Simulation summary

- tetragonal FeNi2W [P4/mmm, #123]: RPA@PBEsol (remark: doubtful: it includes the strain energy of another functional's geometry) formation energy 0.1 eV per atom
- ScTiRuCo [P4mm]: SevenNet-l3i5 (machine-learned potential) bulk modulus B 192 GPa
- Ba2Mg4CoPt [C2/m], 2 + 2 superlattice: GGA-PBEsol formation energy -0.2 eV per atom
- orthorhombic YSn [Cmcm, #63]: rMS-RPBEl average DOS within approximately ±0.4 eV of the Fermi level 0.537 states/eV per atom
- rhombohedral NaTbSe2 [R-3m, #166]: HSE magnetic moment per atom 1.5 Bohr magnetons per atom
- monoclinic SnPbBiSbO4Cl2 [Cm, #8], superlattice period 2 + 2: GGA-PBEsol conduction-band effective mass 0.34 m₀
- orthorhombic SnGeS4 [P222_1, #17], superlattice period 2 + 2: r²SCAN conduction-band effective mass 0.47 m₀
- hexagonal Ti2SeS [P-6m2, #187], superlattice period 3 + 3: GFN1-xTB (tight binding) mean atomic volume 17 Å³ per atom
- SrSbO2Cl [P21/m]: GGA-PBEsol directional harmonic mean hole mass ⟨1/m_h*⟩⁻¹ 1.289 m₀
- monoclinic Y2Co3RuSi2Ge2 [Pm, #6], superlattice period 2 + 2: r²SCAN (remark: doubtful) formation energy -0.7 eV per atom
- rhombohedral Sc4CuAuZnAl [R3m, #160], superlattice period 1 + 1: MACE-MPA-0 (machine-learned potential) mean atomic volume 19 Å³ per atom
- tetragonal NbPd4 [I4/m, #87]: PET-OMAD-S (machine-learned potential) Voigt–Reuss–Hill shear modulus 73.84 GPa, E_Hill 197.6 GPa, elastic tensor component C11 283.3 GPa, elastic tensor component C12 146.1 GPa, elastic tensor component C13 174.8 GPa, elastic tensor component C33 274.4 GPa